First-principles data

[HSE] Ni6HfGe4 (space group P-6m2), Fe substituting for Ni (11-fold site), 1 in 18 (remark: doubtful: a missing or small moment may come from starting with too little spin, or none): substitution energy E_sub = 1.9 eV
[r²SCAN] orthorhombic Ta5Ge (space group #65): crystal density = 15.45 g/cm3, average nearest-neighbor distance ⟨dNN⟩ = 2.802 Å, lattice parameter a = 4.495 Å, b = 13.46 Å, length of lattice vector c = 3.473 Å, mean nearest-neighbour (NN) distance of tantalum for a coordination number of 8 = 2.841 Å
[mBEEF] tetragonal BaSn2Ge2 (space group #139), (100) surface, film thickness 4.9 Å: E_vac − EF = 3.7 eV
[OFR2] ScZrN (space group P3m1), O substituting for N, 1 in 9: near-Fermi-level density of states (DOS, window half-width ≈ 0.4 eV) = 0.753 states/eV per atom
[rVV10] HgCN2 (space group P21/c), Zn substituting for Hg, 12.5% Zn: lattice parameter a = 5.528 Å, b = 7.038 Å, length of lattice vector c = 6.827 Å, avg. dopant–NN distance (2 neighbors) = 2.005 Å, volume change per atom = -2.671 %
[r²SCAN+D3(BJ)-ATM] monoclinic HfS3 (space group #11), lutetium at the hafnium position, 1 in every 8 substituted: substitution energy E_sub = 0.6 eV
[HSE] TiZrTaSe6, sheet: computed maximum bandgap in the neighbourhood of the Fermi energy = 0.281 eV, computed HOMO-LUMO gap = 0.000 eV
[HSE] Sc3CoCu2 (space group Cmmm), neutral Sc vacancy (14-fold site), 24-atom cell: near-Fermi-level density of states (DOS, window half-width ≈ 0.4 eV) = 0.631 states/eV per atom, spin polarization near the Fermi level = -8.19 %, net spin magnetic moment per cell = 1.02 μB, maximum site-projected spin moment = 1.725 μB
[r²SCAN+rVV10] orthorhombic Sr3As2 (space group #71), (010) surface, film thickness 6.0 Å: electron affinity χ = 2.5 eV
[GGA-PBEsol] cubic MnCoSb (space group #225), germanium at the antimony position (site 1 of 2), 1 in every 8 substituted: near-Fermi-level density of states (DOS, window half-width ≈ 0.4 eV) = 0.435 states/eV per atom, spin polarization near the Fermi level = 24.64 %, net spin magnetic moment per cell = 29.03 μB, maximum site-projected spin moment = 3.462 μB
[vdW-DF2] cubic Pd6BBi2 (space group #225) (remark: doubtful): near-Fermi-level density of states (DOS, window half-width ≈ 0.2 eV) = 0.457 states/eV per atom
[PET-MAD-S 1.6 (machine-learned potential)] Ge8Se3STe4, two-dimensional structure (remark: doubtful: it relaxed to a cell whose proportions differ from the given one's by over 8%): mixing enthalpy ΔH_mix with respect to Ge2SeTe and Ge2STe in the same 2D structure = -0.147 meV per atom